Simulation summary

gaseous Mn(EtCp)2, name: bis(ethylcyclopentadienyl)manganese | binary-encounter-Bethe (BEB) theory on G0W0 levels//ωB97X-D3(BJ) (remark: not checked against measurements; a ground state's spin is unsure) | maximum total ionisation cross section by electron impact 41.1 Å² | peak position of the electron-impact ionization cross section 74 eV
gaseous IrI4, name: iridium tetraiodide | binary-encounter-Bethe (BEB) theory on G0W0 levels//ωB97X-D3(BJ) (remark: not checked against measurements) | maximum total ionisation cross section by electron impact 29.1 Å² | peak position of the electron-impact ionization cross section 55 eV
gaseous IrOI2, name: diiodooxoiridium | binary-encounter-Bethe (BEB) theory on G0W0 levels//ωB97X-D3(BJ) (remark: not checked against measurements) | maximum total ionisation cross section by electron impact 17.8 Å² | peak position of the electron-impact ionization cross section 64 eV
gaseous AsH2Ph, name: phenylarsine | binary-encounter-Bethe (BEB) theory on Hartree-Fock orbitals with an ωB97M-V threshold (remark: this method missed its lab check) | maximum total ionisation cross section by electron impact 17.1 Å²